DFT results

With r2SCAN's bands fitted to HSE06's (with spin-orbit coupling), we obtain for InMg2AgS4 (Cm, No. 8) a HSE06+SOC band gap of the bands used of 1.70 eV.